Pd$_5$SbTe [P4/mmm]
functional: r2SCAN
lightness in the CIE L*a*b* color space: 74
CIELAB a*: 5
CIELAB b*: 8
CIELAB chroma C*: 9

PdY$_4$Ge$_3$ [Pmm2]
functional: r2SCAN
lightness in the CIE L*a*b* color space: 72
CIELAB a*: 4
CIELAB b*: 3
CIELAB chroma C*: 5

Ga$_5$Pd$_2$Ca [Immm]
functional: r2SCAN
lightness in the CIE L*a*b* color space: 86
CIELAB a*: -2
CIELAB b*: 5
CIELAB chroma C*: 5

La2Rh3Al9 [Cmcm]
functional: r2SCAN
lightness in the CIE L*a*b* color space: 78
CIELAB a*: 0.00
CIELAB b*: 0.00
CIELAB chroma C*: 0.00

Ga$_3$Pt$_2$Ba [Cmcm]
functional: r2SCAN
lightness in the CIE L*a*b* color space: 79
CIELAB a*: -3
CIELAB b*: 6
CIELAB chroma C*: 7

RuMo$_3$V$_4$ [Pmmm]
functional: r2SCAN
lightness in the CIE L*a*b* color space: 82
CIELAB a*: 2
CIELAB b*: 3
CIELAB chroma C*: 4

Sr3Ag4Si4 [Immm]
functional: r2SCAN
lightness in the CIE L*a*b* color space: 70
CIELAB a*: 1
CIELAB b*: 5
CIELAB chroma C*: 5

Al$_2$YGe [P4/mmm]
functional: r2SCAN
lightness in the CIE L*a*b* color space: 85
CIELAB a*: 0.00
CIELAB b*: -1
CIELAB chroma C*: 1

Sc2HfPt3Ge3 [Amm2]
functional: r2SCAN
lightness in the CIE L*a*b* color space: 73
CIELAB a*: 2
CIELAB b*: 3
CIELAB chroma C*: 3

SmScSi [I4/mmm]
functional: r2SCAN
lightness in the CIE L*a*b* color space: 75
CIELAB a*: 2
CIELAB b*: 3
CIELAB chroma C*: 4

BaSc2Sb2O [P4/mmm]
functional: r2SCAN+rVV10
lightness in the CIE L*a*b* color space: 66
CIELAB a*: -2
CIELAB b*: -3
CIELAB chroma C*: 4

La3Pt8Zn [R3m]
functional: r2SCAN
lightness in the CIE L*a*b* color space: 77
CIELAB a*: -2
CIELAB b*: -2
CIELAB chroma C*: 3

Sn$_4$Pt [Ccce]
functional: r2SCAN
lightness in the CIE L*a*b* color space: 85
CIELAB a*: 0.00
CIELAB b*: -1
CIELAB chroma C*: 1

Sr2RhCu6Zn [C2/m]
functional: r2SCAN
lightness in the CIE L*a*b* color space: 80
CIELAB a*: 2
CIELAB b*: 0.00
CIELAB chroma C*: 2

Al$_4$CoY$_2$Ge$_2$ [I4/mmm]
functional: r2SCAN
lightness in the CIE L*a*b* color space: 72
CIELAB a*: 4
CIELAB b*: 0.00
CIELAB chroma C*: 4

Zn$_5$Ni$_6$Ge [Immm]
functional: r2SCAN
lightness in the CIE L*a*b* color space: 79
CIELAB a*: 2
CIELAB b*: 14
CIELAB chroma C*: 14

AgSe [Cmcm]
functional: r2SCAN+rVV10
lightness in the CIE L*a*b* color space: 54
CIELAB a*: -3
CIELAB b*: -5
CIELAB chroma C*: 6

vanadium monosulfide [P$\bar{6}$m2]
functional: r2SCAN
lightness in the CIE L*a*b* color space: 76
CIELAB a*: 2
CIELAB b*: -5
CIELAB chroma C*: 5

OsZrP [P$\bar{6}$2m]
functional: r2SCAN
lightness in the CIE L*a*b* color space: 76
CIELAB a*: 0.00
CIELAB b*: -1
CIELAB chroma C*: 1

Ca3Au2Sn4 [C2/m]
functional: r2SCAN
lightness in the CIE L*a*b* color space: 82
CIELAB a*: -2
CIELAB b*: 1
CIELAB chroma C*: 3

AlPd$_3$Zr$_2$ [P6$_3$/mmc]
functional: r2SCAN
lightness in the CIE L*a*b* color space: 80
CIELAB a*: 0.00
CIELAB b*: -1
CIELAB chroma C*: 1

PtPd$_2$LaGe [I4mm]
functional: r2SCAN
lightness in the CIE L*a*b* color space: 76
CIELAB a*: 1
CIELAB b*: 2
CIELAB chroma C*: 2

TaRhCu [Ama2]
functional: r2SCAN
lightness in the CIE L*a*b* color space: 75
CIELAB a*: 2
CIELAB b*: -4
CIELAB chroma C*: 4

CaZn2In [Pmma]
functional: r2SCAN
lightness in the CIE L*a*b* color space: 85
CIELAB a*: -1
CIELAB b*: 2
CIELAB chroma C*: 2